Simulation summary

crystal & case & method & remark & Cl_Rh–V_Rh pair migration barrier along [$\bar{1}$01] [eV] & Cl_Rh–V_Rh pair migration barrier along [1$\bar{2}$1] [eV] \\
\hline
Cl diffusion along the Si-terminated 3C-SiC(111)/Rh(111) coincidence interface & matched at 4:3 surface cells, rotated by 30°, SiC strained by 0.7% and 0.7% & RPBE & the same calculation in r2SCAN missed its lab check; an idealized interface & 2.35 & 2.35 \\